Computed values

an O vacancy near the interface of amorphous Al2O3 on ZnO(11-20), 0.5 Å into the amorphous Al2O3 from interface 1, at a site bonded to 2 Al + 1 Zn / HSE (remark: one site in one model; one charge is only metastable; a lower structure may be missing; this method missed its lab check) / trap energy ET − EV for the +2/0 transition, with respect to the ZnO valence band 3.46 eV / depth of the (+2/0) level below the ZnO conduction band minimum -0.94 eV / +2/0 CTL referenced to the VBM of amorphous Al2O3 3.22 eV / conduction band minimum of amorphous Al2O3 minus the (+2/0) charge transition level 2.22 eV